At the ωB97M-V//ωB97X-D3(BJ) level, the gas-phase dissociation InH3(NHMe2)⁺ (in loosely held pieces) → InH2(NHMe2)⁺ + H (remark: not checked against measurements) shows a fragmentation energy at 0 K of 1.13 eV.